the reaction SiH4* → SiH3* + H* on Si-terminated Mo3Si(110) precovered with 7.4 Br per nm², 1.35 nm² cell; RPBE//rev-vdW-DF2 (remark: not checked against measurements; the layer rearranges into a higher form than its reference, and a lower one may exist; an adsorbed state may be short-lived); reaction energy at infinite separation of the adsorbed species 1.10 eV
tetragonal strontium titanium oxide (I4/mcm, No. 140), Zn_Ti, charge -1, spin 1/2, about C1 symmetry, nucleus: O with 1 Ti at 1.82 Å, 1 Zn at 2.05 Å and 4 Sr at 2.68 to 2.84 Å, 2.93 Å from the atom with the most spin, mean of 2 alike; PBEsol on HSE06 geometries (remark: this charge is never the stable one; some of the distortion may be the host's own); ¹⁷O isotropic hyperfine coupling constant -3.89 MHz; anisotropic part b of the ¹⁷O hyperfine interaction (A∥ = a_iso + 2b) -2.95 MHz; ¹⁷O NQCC -1.08 MHz; net spin within the atom's Voronoi cell 0.018 electrons
a-GaZnO (Ga:Zn = 1:5), O atom (bonded to 1 Ga and 2 Zn; 3.39 Å from the defect) at an O vacancy holding one H (charge -1; as H on metal; the missing O was bonded to 2 Ga and 1 Zn; nearest metals Ga at 1.4 Å, Ga at 1.6 Å, Zn at 1.7 Å, Zn at 3.2 Å and Zn at 3.3 Å); HSE06 on r²SCAN geometries (remark: such values missed their lab check; a learned potential made the glass; it may ionize in a larger cell; metals trap two of the electrons, and in HSE06 such forms are almost never as stable as charge +1); oxygen-17 quadrupolar coupling C_Q 3.92 MHz
wurtzite AlN (P63mc), C on N's site next to S on N's site, charge +1, Cs symmetry, local vibrational mode: the only one, in a phonon gap; PBEsol at r²SCAN's lattice (remark: its lab check passed, but had no case like this); harmonic vibrational frequency 587 cm^-1
GaAs(100)-(2×2), ending in As dimers with one H each, etch step *Ga + *AsH + HCl(g) + H2O(g) → *Ga-Cl + *AsH-H + H2O(g) (HCl splitting its H-Cl bond over Ga and AsH, with H2O as the proton's relay), 1.28 nm² cell; HSE06-D3(BJ)//r²SCAN+rVV10 (remark: not checked against measurements); intrinsic activation energy (relative to the adsorbed reactant) 0.95 eV; transition state energy with respect to the separated reactants 0.16 eV; energy barrier of the back reaction from the adsorbed products 1.07 eV
entrance-channel complex of the gas-phase MoBr4 + H2O2 → Mo(OOH)Br3 + HBr protolysis, multiplicity = 3; ωB97M-V//ωB97X-D3(BJ) (remark: not checked against measurements); ΔH_298 with respect to the isolated reactants -56.6 kJ mol⁻¹
Ga2O3 in the amorphous phase, Ga atom (bonded to 4 O; to 5 O without the defect; 2.29 Å from the defect) at an O vacancy holding one H (charge +1; as H on metal; the missing O was bonded to 3 Ga; nearest metals Ga at 1.7 Å, Ga at 1.9 Å, Ga at 2.3 Å, Ga at 3.0 Å and Ga at 3.7 Å); r2SCAN (remark: such values missed their lab check; a learned potential made the glass); ⁷¹Ga quadrupole coupling constant (C_Q) 11.6 MHz; asymmetry parameter of the nuclear quadrupole interaction 0.65
α-cristobalite SiO2(101) surface with 4.9 single silanol groups/nm², reaction O-H* + SiCl4 + pyridine → O-SiCl3* + pyridine·HCl (first ligand exchange), simulation cell of area 1.63 nm²; HSE06-D3(BJ)//r²SCAN+rVV10 (remark: r2SCAN+rVV10 missed its lab check on barriers); Ea (from the adsorbed state) 0.68 eV; TS energy relative to isolated reactants -0.80 eV; back-reaction barrier from the surface-bound products 1.44 eV; effective activation barrier E_eff (maximum height of any state above any preceding state, desorption included) 1.31 eV